{"compound": "near-interface V_O, amorphous Al2O3 on 1L WSe2", "system": "3-coordinated site (all Al) in amorphous Al2O3, 2.1 Å away from interface 1", "method": "HSE06+D3(BJ)", "remark": "one site in one model; shallow levels aren't counted; a lower structure may be missing", "energetically favored charge state with EF at the top of the valence band of monolayer WSe2 [e]": 2, "q_stable (EF = E_CBM of monolayer WSe2) [e]": 0.00}